DFT-LDA run on InRh₂Np₂ (#127), (100) surface plane, 11.2 Å film finished: vacuum work function = 3.6 eV
HSE run on orthorhombic tungsten phosphide, (110) surface plane, 5.6 Å film finished: vacuum work function = 4.7 eV
DFT-LDA run on Au8Ag3Al2 (Cmmm), (010) surface, 7.5 Å film (remark: doubtful: the k-mesh, or the interpolation on it, may be too coarse) finished: vacuum work function = 4.3 eV
r²SCAN run on Sn₃TaS₆Se₂ (#6), 2D slab, 1 layer (remark: doubtful) finished: vacuum work function = 5.4 eV
r²SCAN run on Rh₃MgCa₂, thin film exposing the (10-10) face, about 10 Å thick (on the ordered crystal's own axes), with Sr for the outermost Ca finished: vacuum work function = 2.5 eV
HSE run on AlPd₂Sc₄ (#166), (0001) surface plane, 22.0 Å film finished: vacuum work function = 2.7 eV
HSE run on Al₂CuAu₇ (#139), (100) surface plane, 4.1 Å film (remark: doubtful) finished: vacuum work function = 4.7 eV
rMS-RPBEl run on Pt₃La₃P₂, thin film exposing the (001) face, about 8 Å thick (on the ordered crystal's own axes), with Au for the outermost Pt finished: vacuum work function = 3.6 eV
r²SCAN run on Au₃Sb₂ (#164), (11-20) surface plane, 9.9 Å film finished: vacuum work function = 4.6 eV
r²SCAN+SOC run on MoWTaSi₆ (#107), (110) surface plane, 6.8 Å film finished: vacuum work function = 4.2 eV
r²SCAN+rVV10 run on Al₂Ni₂PtRu (#99), (110) surface plane, 3.9 Å film finished: vacuum work function = 5.0 eV
DFT-LDA run on AuPd₃Sb₈ (#148), (0001) surface plane, 11.3 Å film finished: vacuum work function = 4.6 eV
HSEsol run on Sn₆Rh₄La (#121), (001) surface plane, 14.4 Å film finished: vacuum work function = 4.8 eV
r²SCAN+D3(BJ) run on RuP₃ (#2), (001) surface plane, 10.9 Å film finished: vacuum work function = 5.2 eV
GGA-PBEsol run on Cu₃GeO₄ (#31), (110) surface plane, 8.3 Å film (remark: doubtful) finished: vacuum work function = 5.5 eV
GGA-PBEsol run on Sc4ZrN4 (I4/m), (100) surface, 10.7 Å film finished: vacuum work function = 2.6 eV
r²SCAN run on AlZn₂Mg₂ (#127), (100) surface plane, 6.6 Å film finished: vacuum work function = 3.7 eV
GGA-PBEsol run on Pd₂SrBaP₂ (#164), (11-20) surface plane, 6.2 Å film finished: vacuum work function = 3.1 eV
HSE12s run on LaPdGeP (P4/nmm), (100) surface, 10.4 Å film finished: vacuum work function = 3.7 eV
TM run on NiMgSi (#62), (010) surface plane, 9.9 Å film finished: vacuum work function = 4.4 eV
r²SCAN+SOC run on RuV₈ (#139), (101) surface plane, 5.6 Å film finished: vacuum work function = 3.8 eV
vdW-DF3-opt1 run on CuBi, Sb substituting for Bi (11-fold site) in a sheet, 1 in 16 finished: vacuum work function = 4.0 eV
BEEF-vdW run on iron chromium sulfide (FeCr₂S₄) (#12), (001) surface plane, 15.3 Å film (remark: doubtful: the result may have an error that comes from the set-up or the analysis) finished: vacuum work function = 5.2 eV
HSE run on In₃Cu (#11), (010) surface plane, 3.9 Å film finished: vacuum work function = 4.1 eV